Simulation summary

crystal; case; functional; remark; result
Al(CH₃CH(CH₃)O)(CH₃) on the Al-terminated γ-TiAl(110) surface; -; r2SCAN+rVV10//rev-vdW-DF2; "the same calculation in rev-vdW-DF2 missed its lab check; the slab's lower magnetic state isn't used"; formation energy relative to Al(s), CH₄(g), H₂O(g) and H₂(g) 0.29 eV
hydrogenated amorphous silicon carbide (a-SiC:H, 42 at.% H, Si₄₀C₄₄H₆₀ cell); reaction Si-H + H2O → Si-OH + H2 of one molecule with one Si-H bond, at one 1.48 Å bond picked as typical, with the attacked Si bonded to H at 1.48, C at 1.92, C at 1.93 and C at 2.03 Å, and the leaving H to 1 Si, at the transition state; r2SCAN+rVV10; the glass is a bond-switching model; "imaginary frequency (rest of the glass fixed) 1073 cm-1; Si(attacked)–H(leaving) distance 1.79 Å; r(Si_attacked–O_molecule) 1.94 Å; distance between the attacking molecule's oxygen and the transferring hydrogen 1.20 Å; separation between the leaving and transferred hydrogen atoms 1.01 Å"
clean ruthenium (0001) surface; "RuO4 adsorbed on a full inhibitor layer of C6H6 (bound by C6H6 → C6H6*; 2.5 per nm²), 1.57 nm² cell"; r2SCAN+rVV10; -; "shortest oxygen–ruthenium distance, from the molecule to the surface 2.19 Å; vertical distance of the precursor's Ru above the undisturbed layer's highest heavy atom 1.4 Å; Bader charge of the adsorbate -1.34 e"
(101) face of α-cristobalite (SiO₂) bearing 4.9 NH₂ per square nanometre; reaction N-H* + InMe3 → N-InMe2* + CH4 (first ligand exchange), 1.63 nm² cell; transition-state theory on RPBE//r2SCAN+rVV10; "r2SCAN+rVV10 missed its lab check on barriers; the surface is metastable, as it has a lower form"; "log_10 k(100 °C) for barrier crossing by the adsorbed reactant (k in s⁻¹) -4.7; log_10 k(200 °C) for barrier crossing by the adsorbed reactant (k in s⁻¹) -1.0; log_10 k(300 °C) for barrier crossing by the adsorbed reactant (k in s⁻¹) 1.4; log_10 k(400 °C) for barrier crossing by the adsorbed reactant (k in s⁻¹) 3.1"